Calculated properties

We ran OFR2 on NaTiHfTe4 (sodium titanium hafnium telluride) (Cm) and found that its density of states within about 0.2 eV of the Fermi level is 0.648 states/eV per atom. We ran HSE06 on In2AlBN4 (Amm2) and found that its onset of strong absorption (10 per μm) is 3.113 eV, its reflectance at 589 nm is 21.12 %, its refractive index at 589 nm is 2.689, its extinction coefficient at 589 nm is 0.165, its refractive index at 193 nm is 2.500 and its extinction coefficient at 193 nm is 1.067. We ran PBEsol on LaYScAlO6 (R3) (ε_biax = +0.8% in the (0001) plane) and found that its lowest optical phonon at the zone centre (negative if imaginary) is 115.7 cm⁻¹, its mean electronic relative permittivity is 4.717, its long-wavelength refractive index (mean over directions) is 2.172 and its birefringence (extraordinary less ordinary index) is -0.104. When SnGe2Si2 (Imm2) (uniaxial strain ∥ [100]: +3%) is calculated with PBEsol, the density of states within about 0.2 eV of the Fermi level is 0.051 states/eV per atom, the energy relative to the unstrained cell is 6.865 meV/atom and the uniaxial stress, positive in tension is 3.098 GPa. We ran BEEF-vdW on Rb2CuAuC4 (rubidium copper gold carbide) (P4/mmm) and found that its elastic constant C33 is 291.5 GPa, its elastic constant C44 is 1.53 GPa and its Poisson's ratio (Hill average) is 0.292. We ran r²SCANh on CBrAs (R3m) (-0.5% biaxial strain in the (0001) plane) and found that its theoretical band gap is 3.88 eV. When Ti2Pd2GaSb (titanium palladium gallium antimonide) (Ama2) is calculated with PBEsol, the theoretical band gap is 0.59 eV. We ran GFN1-xTB (tight binding) on SnGe (F-43m) and found that its bulk modulus is 65 GPa. When Al2NP (Pmn21) is calculated with SOGGA11, the bulk modulus is 123 GPa. When Ge2S3H2 (R-3) is calculated with GW (G0W0@PBEsol), the theoretical band gap is 4.18 eV. We ran HSE06 on Zn2Sb2O7 (C2/m) and found that its theoretical smallest direct gap is 3.616 eV. When SnO (tin oxide) (Cmce) (under 4 GPa) is calculated with r²SCAN+D3(BJ), the mean electron effective mass is 0.26 m_e. We ran HSE06 on Cd3HgSe4 (cadmium mercury selenide) (R3m) and found that its mean electron effective mass is 0.07 m_e. When Pb3Hg2Te5 (R-3m) is calculated with r²SCAN, the density is 8.583 g/cm³, the mean distance to the nearest neighbour is 3.162 Å, the lattice constant a is 4.502 Å, the lattice constant c is 54.92 Å and the mean distance from the Hg site to its 6 nearest neighbours is 3.102 Å. When Zr2PdAu3 intermetallic (P4mm) is calculated with MACE-MPA-0 (machine-learned potential), the bulk modulus is 150 GPa. We ran vdW-DF2 on Mg2ZnCdO4 (magnesium zinc cadmium oxide) (P1) (ordered P1 structure) and found that its energy relative to the C2/m order is 3.781 meV/atom.